Simulation summary

| compound | symmetry | case | theory | remark | result |
|---|---|---|---|---|---|
| amorphous In-Ga-Zn oxide (In:Ga:Zn = 2:1:1) | - | In atom (bonded to 6 O; 2.61 Å from the defect) at two interstitial H from a split H2 (charge 0; as one H on metal and a hydroxyl; the metals nearest to either H are In at 1.7 Å, Zn at 2.5 Å, Ga at 2.6 Å, In at 2.6 Å and Ga at 3.0 Å) | HSE06 on r2SCAN geometries | such values missed their lab check, which had only other elements; a learned potential made the glass; the structure isn't a minimum in HSE06; the sign means little, as η is near 1 | ¹¹⁵In quadrupole coupling C_Q (eQV_zz/h) 87 MHz |
| hydroxylated α-Al2O3(0001) (15.3 bridging OH/nm²) | - | band of the symmetric Mo-F stretch of F bonded to Mo (mixed with the Al-O stretch of OH bonded to two Al; bend of OH bonded to two Al; one mode per cell) at the reacting site before the step O-H* + O-MoF5* → (O)2MoF4* + HF (earlier: MoF6 binds at O-H and loses F as HF), cell area 1.4 nm² | r2SCAN+rVV10 | less sure, as it couples to atoms that were held | relative weight of the specified vibration in the band 33 % |
| ZrSiO4 | I41/amd | W on Zr's site | r2SCAN with HSE06 band edges | - | E_ZPL (electron capture, initial charge +2) 3.77 eV; relaxation energy E_rel (electron capture, initial charge +2) 0.84 eV; average phonon energy ⟨ħω⟩ for electron trapping at a defect of charge +2 102 meV; lower bound on the electron–phonon coupling strength (Huang–Rhys S) for electron capture at defect charge +2 8.2; configuration-coordinate crossing-point barrier for electron capture by the +2 charge state 2.54 eV; full width at half maximum of the emission band at 300 K for electron capture at charge +2 0.70 eV |
| O3 adsorbed on GaN(10-10) with one OH on each top Ga and one H on each top N | - | molecular adsorption, coverage 1.01 nm⁻² | r2SCAN+rVV10 | - | closest H···O hydrogen-bonding contact, surface N-H as donor 2.22 Å; maximum change in O–O bond length upon adsorption 0.010 Å |
| O-substituted GaP (F-43m, 1.56% O occupancy on the P site, 3.9×10²⁰ cm⁻³) | - | periodically repeated neutral dopants, lattice constants fixed at the undoped r2SCAN values, no SOC | TASK on r2SCAN geometries | not checked against measurements | calculated change in the gap between the host-like VBM and CBM on doping 0.058 eV |
| the gas-phase abstraction MoCl4 + GeH3 → MoCl3 + GeH3Cl | - | - | ωB97X-D3(BJ) | - | Mo–Cl interatomic distance for the bond that reacts in the first reactant 2.22 Å; MBO(Mo–Cl) for the reacting bond in the first reactant 1.12; Hirshfeld charge of Mo in the first reactant 0.61 e |
| amorphous In-Ga-Zn oxide (In:Ga:Zn = 3:2:1) | - | O atom (bonded to 1 In and 2 Ga; 3.47 Å from the defect) at interstitial H (charge -1; as a hydroxyl; nearest metals Ga at 2.5 Å, In at 2.7 Å, In at 2.9 Å, In at 2.9 Å and In at 3.0 Å) | r2SCAN | such values missed their lab check; a learned potential made the glass; it may ionize in a larger cell; metals trap two of the electrons, and in HSE06 such forms are almost never as stable as charge +1; includes a lasting rearrangement of the glass | C_Q(¹⁷O) -4.33 MHz; quadrupole asymmetry parameter η 0.83 |
| BN | F-43m | C on B's site next to interstitial H, charge -1, spin 1/2, about Cs symmetry, nucleus: N with 3 B at 1.48 to 1.49 Å, 1.96 Å from the atom with the most spin | HSE06 | this charge is never the stable one | isotropic part of the nitrogen-14 hyperfine tensor 80.3 MHz; ¹⁴N anisotropic hyperfine constant b (A∥ = a + 2b) 14.6 MHz; ¹⁴N nuclear quadrupole coupling constant -1.93 MHz; η 0.15; net unpaired spin inside the atomic Voronoi polyhedron 0.255 electrons; Ns↑ − Ns↓ in the atom's PAW sphere 0.028 electrons |
| scandium trialuminide | Pm-3m | suspended 2.03 nm diameter [110]-oriented nanowire, 110-atom Al82Sc28 repeat unit, axial transport at 300 K | r2SCAN | not checked against measurements; a slightly lower magnetic state may exist | ballistic conductance at -0.2 eV relative to the Fermi level 15.4 G₀; ballistic conductance at -0.1 eV relative to the Fermi level 15.0 G₀; ballistic conductance at +0.1 eV relative to the Fermi level 12.5 G₀; ballistic conductance at +0.2 eV relative to the Fermi level 11.2 G₀ |
| α-cristobalite SiO2(101) with 4.9 single silanols per nm² | - | etch step (*O)SiF3 + HF(g) + NH3(g) → *OH + NH3(g) + SiF4(g) (HF breaking the last Si-O back bond, with NH3 as the proton's relay; once the site has reacted with 2 HF), 1.63 nm² cell | r2SCAN+rVV10 | not checked against measurements; a proton is already shared or passed in the adsorbed state | E_ads of both molecules together before reaction (negative if bound) -1.95 eV |
| Al(CH3CH(CH2)CH3)3* → Al(CH3CH(CH2)CH3)2* + CH3CH(CH2)CH3* on the mixed Al/Ni-terminated (110) surface of NiAl with 6.1 Cl/nm² preadsorbed | - | surface cell area 1.64 nm² | rev-vdW-DF2 | the saddle has no imaginary mode on a rigid slab; the layer rearranges into a higher form than its reference, and a lower one may exist; the search may have missed a lower arrangement of the layer; the saddle is mainly another motion than the bond's breaking | Al-C separation at the saddle point for the dissociating bond 2.67 Å; net adsorbate charge at the transition state from Bader analysis -0.03 e; E_ZPE(TS) − E_ZPE(IS) 0.05 eV |
| Si-N bond scission by aqueous HF in SiF3-N(SiH3)2 (a model cluster for Si3N4) | - | with 2 extra explicit water molecules and 1 M etchant, via an associative route | LC-ωPBE-D3(BJ)/SMD//B3LYP-D4 | this method missed its lab check | free energy of adduct intermediate IM3 with respect to the isolated reactants at 25 °C -24.8 kJ mol⁻¹; product-complex free energy at 25 °C, referenced to the free reactants -28.8 kJ mol⁻¹ |
| the gas-phase reaction Hf(CH3O)(MeCp)2(CH3) + HOSiH2OSiH2OH → Hf(OSiH2OSiH2OH)(CH3O)(MeCp)2 + CH4 | - | path: direct proton transfer from the second OH; second reactant: a molecular model of a pair of neighbouring silanols; surface modeled: silica | PBE0-D3(BJ)//ωB97X-D3(BJ) | not checked against measurements | singlet TS enthalpy relative to isolated reactants (T = 298 K) -4.8 kJ mol⁻¹ |
| Si2H6(ads) → SiH3SiH2(ads) + H(ads) on Mo3Si(110) (Si termination, Si precoverage 8.9 nm⁻²) | - | surface cell area 1.35 nm² | optB88-vdW//rev-vdW-DF2 | the same calculation in rev-vdW-DF2 missed its lab check on clean surfaces' barriers; it binds differently on the clean surface | change in transition-state energy from the clean surface, with both energies relative to the gas 1.32 eV |
| added Si atom in a-Ru50Ti50 | - | relaxed from the largest voids, site-averaged | RPBE on r2SCAN geometries | not checked against measurements; a learned potential made the glass; the glass settled further at some sites | formation energy in the Si-rich limit (bulk Si reference) -1.06 eV |
| 3-atom Ru cluster on clean TiSi2(001) in the C54 structure | - | most stable isomer identified, with any surface reaction | RPBE | the same calculation in r2SCAN+rVV10 missed its lab check; may include a change of the surface itself; it reacts with the surface, and a lower structure may well be missing; the thin slab distorts; the surface is metastable, as it has a lower form | per-atom dissociation energy of the supported cluster into isolated adatoms 0.25 eV; energy per metal atom referenced to the bulk phase of the metal -1.18 eV; per-atom atomization energy of the supported cluster, to free atoms and the bare surface 7.16 eV |